Calculated properties

Crystal & Symmetry & Method & Remark & Formation energy per atom [eV/atom] \\
\hline
Sn2FeCa & Cmcm & mBEEF & doubtful: it includes the strain energy of another functional's geometry & -0.21 \\
PdCuSbSeS & Cmc21 & BEEF-vdW & - & -0.30 \\
In3Ag7 & C2/m & r²SCAN & - & -0.04 \\
Ti2WV3C6 & P-3m1 & MS1 & doubtful: it includes the strain energy of another functional's geometry & -0.47 \\